Calculated properties

rocksalt MgO, H_{i}-H_{i}, charge -1, spin 1/2, about D2h symmetry, nucleus: Mg with 6 O at 2.05 to 2.12 Å, 3.88 Å from the atom with the most spin, mean of 4 alike | HSE06 (remark: this charge is never the stable one; the isotropic part lacks core polarization) | isotropic ²⁵Mg hyperfine coupling a: -0.51 MHz | axial ²⁵Mg hyperfine coupling b (A∥ = a + 2b): -0.10 MHz